Calculated properties

| compound | symmetry | case | method | remark | result |
|---|---|---|---|---|---|
| CsO2Cl | Cmcm, No. 63 | (100)-plane biaxial strain: +3%, cell clamped out of plane | GLLB-SC | doubtful: the differences between the cells may be largely numerical noise or rounding | electron effective mass m* 1.22 m0 |
| Au3Ge | Pmmn, No. 59 | - | DFT (PBEsol) | - | reflectance at 589 nm 67.27 %; 589 nm extinction coefficient 4.468; 193 nm extinction coefficient 1.868 |
| Fe2LaGe | P6_3/mmc, No. 194 | - | DFT (PBEsol) | - | lattice parameter a 4.126 Å; c lattice constant 9.979 Å; calculated density 7.298 g/cm3; average distance from each atom to its closest neighbor 2.473 Å |
| Be2Cd3STe4 | Cm, No. 8 | - | DFT (PBEsol) | - | electron effective mass m* 0.14 m0 |
| AlGa3PAs3 | Pmm2, No. 25 | - | DFT (PBEsol) | - | electron effective mass m* 0.07 m0 |
| SiGeO4 | P2_1, No. 4 | - | HSE06 hybrid DFT | - | calculated band gap 5.9 eV |
| Ba3Sb2Si2 | Immm | - | DFT (PBEsol) | - | calculated band gap 0.0 eV |
| CoFeSc | Imma, No. 74 | - | SevenNet-l3i5 (machine-learned potential) | - | bulk modulus K 103 GPa |
| InKS2 | Pccn, No. 56 | keeping the AgInS2 lattice | r2SCAN meta-GGA | doubtful: a control may not isolate what it is meant to, or may not be quite as described | calculated band gap 2.0 eV |
| SrMoF6 | Fm-3m | - | DFT (PBEsol) | - | volume per atom 21 Å^3/atom |
| Mo2ZnMgO8 | P2, No. 3 | - | DFT (PBEsol) | - | low-frequency dielectric constant 18 |
| C4H5N3O2 | P1, No. 1 | - | HSE12 | - | calculated smallest valence-to-conduction band gap at the same k-point 3.589 eV |
| AlB4Sb5 | Imm2, No. 44 | - | r2SCAN meta-GGA | - | calculated density 5.581 g/cm3; average distance from each atom to its closest neighbor 2.322 Å; lattice parameter a 3.825 Å; lattice parameter b 19.35 Å; c lattice constant 5.459 Å; average first-shell bond length around the Sb site 2.310 Å |
| Ni9Fe2Cr | P4/mmm, No. 123 | - | r2SCAN meta-GGA | - | volume per atom 11 Å^3/atom |
| SnPb2STe2 | I4/mmm, No. 139 | at 4.5 GPa | DFT (PBEsol) | - | volume per atom 28 Å^3/atom |
| stannite SnCoCu2Se4 | - | - | HSEsol | - | net magnetic moment μ 0.4 Bohr magnetons per atom |